Calculated properties

Sn5Si3 (tin silicide) (P-43m); LDA; bulk modulus: 60 GPa
Sn2GeSi (P3m1); PET-OMat-S (machine-learned potential); bulk modulus: 47 GPa
NbTaAs2O10 (P4mm); PBE; bulk modulus: 99 GPa
WTaGe2Si2 (C2/m); PBE; bulk modulus: 178 GPa
HfHgO3 (hafnium mercury oxide) (R32); MACE-MPA-0 (machine-learned potential); bulk modulus: 46 GPa
B8N4AsP3 (R3m); SevenNet-0 (machine-learned potential); bulk modulus: 252 GPa
PtPdSi2 (platinum palladium silicide) (Pmn21); PET-OMAD-S (machine-learned potential); bulk modulus: 173 GPa
intermetallic Li3LaAg4 (Im-3m); PET-OMAD-S (machine-learned potential); bulk modulus: 38 GPa